When InAlAsN [Pmm2] (-0.75% isotropic strain within the (001) plane) is calculated with PBE+D3, the mean magnitude of the group velocity on the Fermi surface is 7.322 10⁵ m/s. When ScInSiS [P3m1] is calculated with RPBE, the mean magnitude of the group velocity on the Fermi surface is 2.531 10⁵ m/s. We ran rev-vdW-DF2 on L11 NiCu [R-3m] and found that its mean magnitude of the group velocity on the Fermi surface is 3.699 10⁵ m/s. We ran DFT-PBE on AgPtAu2 [P-6m2] (remark: doubtful) and found that its mean magnitude of the group velocity on the Fermi surface is 8.866 10⁵ m/s.